formula  symmetry  method  absorptive part of the interband relative permittivity at 0.5 eV  absorptive part of the interband relative permittivity at 0.75 eV  absorptive part of the interband relative permittivity at 1 eV  absorptive part of the interband relative permittivity at 1.25 eV  absorptive part of the interband relative permittivity at 1.5 eV  absorptive part of the interband relative permittivity at 2 eV
Rh<sub>5</sub>PtSe<sub>8</sub>  F-43m  r2SCAN meta-GGA  54  20  11  13  16  18